First-principles data

| Crystal | System | Theory | Remark | Result |
|---|---|---|---|---|
| gas-phase proton-transfer reaction MoO2I2 + HCOOH → MoO2(HCOO)I + HI | - | r²SCAN-D4//ωB97X-D3(BJ) | the same calculation in ωB97M-V missed its lab check on transition metals' reaction enthalpies | ΔH_rxn at 298 K 25.6 kJ mol⁻¹ |
| the gas-phase reaction HfBr4 → HfBr3 + Br | - | optB88-vdW//PBE0-D3(BJ) | not checked against measurements | enthalpy of reaction at 298 K 432.8 kJ mol⁻¹ |
| gas-phase reaction WEt6 + NH3 → WEt5(NH2) + C2H6 | - | r²SCAN-D4//PBE0-D3(BJ) | not checked against measurements | enthalpy of reaction at 298 K -106.0 kJ mol⁻¹ |
| gas-phase reaction MoEt4 → MoHEt3 + C2H4 | - | PBE0-D3(BJ) | not checked against measurements | enthalpy of reaction at 298 K 138.7 kJ mol⁻¹; entropy of reaction, ΔS_rxn (T = 298 K, P = 1 bar) 166 J/(mol K) |
| the gas-phase reaction AlH2(EtCp) → AlH + EtCpH | EtCpH: 1-ethylcyclopentadiene | r²SCAN+rVV10//PBE0-D3(BJ) | not checked against measurements | enthalpy of reaction at 298 K 233.6 kJ mol⁻¹ |
| gas-phase reaction Ni(CO)4 → Ni(CO)3 + CO | - | r²SCAN+rVV10//PBE0-D3(BJ) | the same calculation in ωB97M-V missed its lab check | enthalpy of reaction at 298 K 139.3 kJ mol⁻¹ |
| gas-phase reaction Al(CH2CHCH2)I2 → AlI + CH2CHCH2I | - | r²SCAN+rVV10//PBE0-D3(BJ) | not checked against measurements | enthalpy of reaction at 298 K 275.2 kJ mol⁻¹ |
| gas-phase reaction MoI4 + H2 → MoHI3 + HI | - | ωB97M(2)//PBE0-D3(BJ) | not checked against measurements | enthalpy of reaction at 298 K 133.3 kJ mol⁻¹ |
| gas-phase reaction CH3CH2SH + cyclo[CH2SiH2CH2SiH2] → CH3CH2SSiH2CH2SiH2CH3 | second reactant: a molecular model of a carbosilane ring of two Si; surface modeled: a low-k organosilicate | ωB97M-V//ωB97X-D3(BJ) | not checked against measurements | ΔH_rxn at 298 K -136.2 kJ mol⁻¹; ΔG_rxn (100 °C, 1 bar) -77.4 kJ mol⁻¹; ΔG_rxn (200 °C, 1 bar) -60.7 kJ mol⁻¹; ΔG_rxn (300 °C, 1 bar) -43.9 kJ mol⁻¹; ΔG_rxn (400 °C, 1 bar) -27.0 kJ mol⁻¹ |
| gas-phase reaction BiH2(OiPr) → BiH2(OH) + propene | - | CCSD(T)//PBE0-D3(BJ) | not checked against measurements | enthalpy of reaction at 298 K 63.8 kJ mol⁻¹ |
| gas-phase reaction IrHF4 → IrF3 + HF | - | PBE0-D3(BJ) | not checked against measurements; spin-orbit coupling is treated only roughly; a ground state's spin is unsure | enthalpy of reaction at 298 K 38.9 kJ mol⁻¹; entropy of reaction, ΔS_rxn (T = 298 K, P = 1 bar) 153 J/(mol K) |
| gas-phase reaction Mo(NtBu)2(StBu)2 → Mo(NtBu)2(SH)(StBu) + Me2C=CH2 | - | PBE0-D3(BJ) | not checked against measurements | enthalpy of reaction at 298 K 89.3 kJ mol⁻¹; entropy of reaction, ΔS_rxn (T = 298 K, P = 1 bar) 203 J/(mol K) |
| the gas-phase reaction ReO3Me + NH3 → ReO3(NH2) + CH4 | - | CCSD(T)//PBE0-D3(BJ) | not checked against measurements | enthalpy of reaction at 298 K -36.9 kJ mol⁻¹ |
| gas-phase reaction SiI4 + NH3 → SiI3(NH2) + HI | - | PBE0-D3(BJ) | - | enthalpy of reaction at 298 K 17.1 kJ mol⁻¹; entropy of reaction, ΔS_rxn (T = 298 K, P = 1 bar) 25 J/(mol K) |
| gas-phase reaction SiCl3OCH(CH3)2 → CH3CHCH2 + SiCl3OH | - | r²SCAN+rVV10//PBE0-D3(BJ) | not checked against measurements | enthalpy of reaction at 298 K 74.6 kJ mol⁻¹ |
| gas-phase reaction WHCl4 → WCl3 + HCl | - | ωB97M-V//PBE0-D3(BJ) | not checked against measurements | enthalpy of reaction at 298 K 114.7 kJ mol⁻¹; G(products) − G(reactants) at 298 K and 1 bar 73 kJ mol⁻¹; G(products) − G(reactants) at 500 K and 1 bar 44 kJ mol⁻¹; G(products) − G(reactants) at 700 K and 1 bar 16 kJ mol⁻¹ |